First-principles data

With DFT (r2SCAN), we obtain for Cs2Mg2Zn6As3P3 (C2) (C2 order with 67% unlike pairs) an energy relative to the C2 order with 73% unlike pairs of -0.024 meV/atom.